Calculated properties

Compound, Symmetry, System, Functional, Result
SrO6Br2, C2/c, on the lattice of BaO6Br2, PBE0, "calculated direct gap Eg,dir 6.996 eV"
NbRuIrCu, Pmmm, +2.4% biaxial strain in the (001) plane, optB88-vdW, electronic density of states near the Fermi level (within about 0.2 eV) 0.955 states/eV per atom; average Fermi velocity 2.903 10⁵ m/s; strain-induced change in total energy 16.18 meV per atom; mean in-plane stress (negative in compression) 7.319 GPa